harmonic phonons in HSE06 (with PBEsol+U's Born charges) run on VY3O6 (space group Cmc2_1), element: O finished: root-mean-square displacement of O along one axis at 0 K by HSE06 = 0.0558 Å, root-mean-square displacement of O along one axis at 298 K by HSE06 = 0.08 Å